HSE06 gives ScMgPdGa [No. 216] a calculated band gap E$_g$ of 0.0 eV.
HSE06 predicts that K$_2$TcI$_2$Cl$_4$ [No. 12] has a calculated band gap E$_g$ of 2.5 eV.
HSE06 gives RbZnInO$_3$ [No. 11] a calculated band gap E$_g$ of 2.9 eV.
HSE06 predicts that Fe2NiPt [I-4m2] has a calculated band gap E$_g$ of 0.0 eV.
r²SCAN predicts that Sr$_3$GaSn$_3$ [No. 12] has a calculated band gap E$_g$ of 0.0 eV.
HSE06 predicts that FeTa2Se5 [Cmcm] has a calculated band gap E$_g$ of 0.0 eV.
HSE06 gives Mn$_5$Nb(PO$_4$)$_6$ [No. 1] a calculated band gap E$_g$ of 2.8 eV.
HSE06 predicts that BaAl2Te4 [Cccm] has a calculated band gap E$_g$ of 2.3 eV.